Simulation summary

[r²SCAN+U] Ca0.25Y0.75VO3 (Pnma), random alloy (remark: One of its two starts of the spins gave no result, and may have been far lower, so its energies are only upper limits): volume = 11.1 A^3/atom